When MgZnO2 [P3m1] is calculated with PBE, the formation energy per atom is -2.05 eV/atom. We ran PBEsol+D3(BJ) on Al3As2Sb [Cm] (remark: doubtful: it includes the strain energy of another functional's geometry) and found that its formation energy per atom is -0.22 eV/atom. When CaCu5 [P6/mmm] is calculated with PBE, the formation energy per atom is -0.13 eV/atom. When tetragonal lead titanate is calculated with PBEsol (remark: doubtful: it relaxed to a cell whose proportions differ from the given one's by over 8%), the formation energy per atom is -2.36 eV/atom. In the lab, it shows a formation enthalpy of -1195 kJ/mol (298 K). When Hf2CAl [Imm2] is calculated with WC, the formation energy per atom is -0.30 eV/atom. When GaNbC2 [P6_3mc] is calculated with PET-OMAD-S (machine-learned potential), the formation energy per atom is 0.37 eV/atom. We ran PBE on ZrWAs2O2 [Cm] and found that its formation energy per atom is -1.18 eV/atom. When Ni4GaAl7 [R3m] is calculated with MACE-MPA-0 (machine-learned potential), the formation energy per atom is -0.44 eV/atom. We ran MACE-MPA-0 (machine-learned potential) on Co4InGa [P-6m2] and found that its formation energy per atom is 0.14 eV/atom. We ran LDA on rock-salt InN [Fm-3m] and found that its formation energy per atom is -0.01 eV/atom. When InN (P63mc) is measured, the formation enthalpy is -4.2 kcal/mol (298 K). We ran MACE-MPA-0 (machine-learned potential) on Fe7Mo [Im-3m] and found that its formation energy per atom is 0.07 eV/atom. When M-type lutetium tantalate is calculated with WC, the formation energy per atom is -3.48 eV/atom. We ran rSCAN on Cd3BeZnSeTe4 [C222] (remark: doubtful: it includes the strain energy of another functional's geometry) and found that its formation energy per atom is -0.55 eV/atom. We ran r²SCAN on Pt5InAl [P4/mmm] and found that its formation energy per atom is -0.54 eV/atom. We ran PBE on KLiMnS2 [I-4m2] (remark: not the ground state; doubtful: it includes the strain energy of another functional's geometry) and found that its formation energy per atom is -1.03 eV/atom. We ran PBE on CaPbSe2 [R-3m] and found that its formation energy per atom is -1.27 eV/atom. We ran PBE on Sc2Mo2MnGe3 [Ibam] and found that its formation energy per atom is -0.40 eV/atom. We ran MACE-MPA-0 (machine-learned potential) on CuSnP2 [I-42d] and found that its formation energy per atom is -0.03 eV/atom. We ran PBEsol on SrPbNb2O6 [P4/mmm] and found that its formation energy per atom is -2.54 eV/atom. We ran PBE on Na2Al2SiGe [P4mm] and found that its formation energy per atom is -0.15 eV/atom. We ran PET-OMat-S (machine-learned potential) on GaAlNAs [Pmc2_1] and found that its formation energy per atom is -0.45 eV/atom. We ran r²SCAN on Al4AsN3 [P-43m] and found that its formation energy per atom is -1.01 eV/atom. When PtNi2 [I4/mmm] is calculated with SevenNet-l3i5 (machine-learned potential), the formation energy per atom is -0.04 eV/atom. We ran r²SCAN on NbNiSi [F-43m] and found that its formation energy per atom is -0.42 eV/atom. We ran PBE on Cd2V2O7 [Fd-3m] (remark: doubtful: it includes the strain energy of another functional's geometry) and found that its formation energy per atom is -1.77 eV/atom. We ran r²SCAN on KSrLaTeO6 [F-43m] and found that its formation energy per atom is -2.18 eV/atom. We ran SevenNet-0 (machine-learned potential) on GeBiSbTe4 [I-4m2] and found that its formation energy per atom is -0.09 eV/atom. We ran PET-OMat-S (machine-learned potential) on PdNiS2 [Pmm2] and found that its formation energy per atom is -0.36 eV/atom. We ran LDA on CdScS2Cl [P2/m] and found that its formation energy per atom is -1.23 eV/atom. When BiSbSTe2 [Cm] is calculated with PET-OMAD-S (machine-learned potential), the formation energy per atom is -0.21 eV/atom. We ran PET-OMat-S (machine-learned potential) on InCu2AuSn2 [I4mm] and found that its formation energy per atom is -0.03 eV/atom. When CuZnO2 [P-4m2] is calculated with PBE+D3(BJ) (remark: doubtful: it includes the strain energy of another functional's geometry), the formation energy per atom is -0.86 eV/atom.